{"formula": "Al4 Cu1 Pd1 Sc2", "sg": "No. 38", "case": "(010) facet, slab thickness = 10.3 Å", "xc": "rev-vdW-DF2", "work function [eV]": 4.30}
{"formula": "Ag1 Mg2 Sr1", "sg": "No. 63", "case": "(001) facet, slab thickness = 8.4 Å", "xc": "HSE", "work function [eV]": 3.31}
{"formula": "Pt3TaTeSe7", "sg": "Pm", "case": "sheet, 2 layers", "xc": "r2SCAN+D3(BJ)", "remark": "doubtful", "work function [eV]": 4.76}
{"formula": "Ni2B", "sg": "Fm-3m", "case": "(110) surface, 8.5 Å film", "xc": "r²SCAN", "work function [eV]": 4.98}
{"formula": "Ir2 Si1 Zr1", "sg": "No. 63", "case": "(001) facet, slab thickness = 3.4 Å", "xc": "vdW-DF", "work function [eV]": 3.53}
{"formula": "Ir3Si2", "sg": "P-3m1", "case": "(11-20) surface, 6.0 Å film", "xc": "r²SCAN", "work function [eV]": 5.09}
{"formula": "Co1 Ga1 Pt1 Ti1", "sg": "No. 119", "case": "(100) facet, slab thickness = 3.9 Å", "xc": "SCAN+rVV10", "work function [eV]": 4.47}
{"formula": "Al2 Ga1 Ni4 Y1", "sg": "No. 166", "case": "(11-20) facet, slab thickness = 6.0 Å", "xc": "optPBE-vdW", "work function [eV]": 4.56}
{"formula": "FePt3Ga", "sg": "C2/c", "case": "(010) surface, 7.2 Å film", "xc": "r²SCAN", "work function [eV]": 5.23}
{"formula": "Ni5 Pd1", "sg": "No. 164", "case": "(10-10) facet, slab thickness = 6.6 Å", "xc": "HSE", "remark": "doubtful: the cells may be in different spin or electronic states, so their differences needn't come from the stated change", "work function [eV]": 4.40}
{"formula": "MgCuAs", "sg": "P63mc", "case": "(10-10) surface, 17.7 Å film", "xc": "GGA-PBEsol", "work function [eV]": 4.63}
{"formula": "Mg1 N2 Zr1", "case": "(001) slab, film thickness ca. 11 Å, Miller–Bravais indices {11-20} in the hexagonal parent, Cu substitution at the outermost Mg positions", "xc": "GGA-PBEsol", "remark": "doubtful", "work function [eV]": 3.46}
{"formula": "Hf4AlP", "sg": "I422", "case": "(100) surface, 9.8 Å film", "xc": "r²SCAN", "work function [eV]": 3.17}
{"formula": "CaNi2Ga", "sg": "P63/mmc", "case": "(10-10) surface, 10.6 Å film", "xc": "GGA-PBEsol", "work function [eV]": 3.56}
{"formula": "VTe5", "case": "sheet", "xc": "GGA-PBEsol", "work function [eV]": 4.46}
{"formula": "Ag1 Sc4 Zr1", "sg": "No. 123", "case": "(101) facet, slab thickness = 9.3 Å", "xc": "DFT-LDA", "work function [eV]": 3.44}
{"formula": "Cu1 Ge1 Sr1", "sg": "No. 187", "case": "(11-20) facet, slab thickness = 8.3 Å", "xc": "r2SCAN+D3(BJ)+SOC", "work function [eV]": 3.37}
{"formula": "C2 Ta2 V1", "sg": "No. 166", "case": "(11-20) facet, slab thickness = 4.6 Å", "xc": "GGA-PBEsol", "work function [eV]": 3.82}
{"formula": "Rh3 V1", "sg": "No. 194", "case": "(0001) facet, slab thickness = 6.4 Å", "xc": "r2SCAN+rVV10", "work function [eV]": 5.11}
{"formula": "Al2 B1 Ir6", "sg": "No. 225", "case": "(111) facet, slab thickness = 13.6 Å", "xc": "r2SCAN+rVV10", "work function [eV]": 5.45}
{"formula": "LuSn2", "case": "(001) film, about 8 Å thick, with Sc for the outermost Lu", "xc": "r2SCAN+SOC", "work function [eV]": 4.09}
{"formula": "NiCuTe", "sg": "P4/nmm", "case": "(001) surface, 17.3 Å film", "xc": "GGA-PBEsol", "work function [eV]": 4.28}
{"formula": "C1 N1 Ta2", "sg": "No. 187", "case": "(11-20) facet, slab thickness = 4.5 Å", "xc": "r²SCAN", "work function [eV]": 4.26}
{"formula": "C5 Ta3 V2", "sg": "No. 12", "case": "(100) facet, slab thickness = 17.7 Å", "xc": "HSE", "work function [eV]": 4.19}